Calculated properties

With r2SCAN+rVV10 with independent particles and HSE06's gap, at long wavelengths, we obtain for γ-InSe (space group R3m) a long-wave birefringence by independent particles of 0.182 and a long-wave refractive index by independent particles of 2.75.